Within HSEsol, NpO2 (111) (Fm-3m, #225) (12.3 Å film) (remark: doubtful: it includes the strain energy of another functional's geometry) is found to have a surface energy of 0.96 J/m². Within r2SCAN+D3(BJ), Ag2CdSiSeTe3 (010) (Cm, #8) (13.1 Å film) (remark: doubtful: it includes the strain energy of another functional's geometry) is found to have a surface energy of 0.51 J/m².